Task: estimate the DD-r2SCAN result for the Mg_Al–Si_Al pair in theta-Al2O3 [#12] (in its lowest form at each charge) (remark: not checked against measurements).
Answer: defect relaxation volume for q = 0 2.8 Å³, slope of the defect formation energy versus biaxial strain in the (001) plane (tensile positive) for charge state 0 -91 meV/% and formation energy change per unit tensile strain under [100] uniaxial stress, defect charge 0 -30 meV/%